{"formula": "rhombohedral CsSbF6 (caesium hexafluoroantimonate)", "sg": "#148", "xc": "GW (G0W0@PBE)", "calculated min. direct gap [eV]": 9.571}
{"formula": "CsO", "sg": "Immm", "xc": "PBEsol", "harmonic average of the effective mass of holes over crystal directions [m_0]": 1.509}
{"formula": "potassium zinc trifluoride fluoroperovskite", "xc": "PBE", "remark": "doubtful", "harmonic average of the effective mass of holes over crystal directions [m_0]": 1.272}
{"formula": "monoclinic SnSi11", "sg": "#5", "xc": "r2SCAN+rVV10", "remark": "doubtful", "electron band mass [m_0]": 0.28}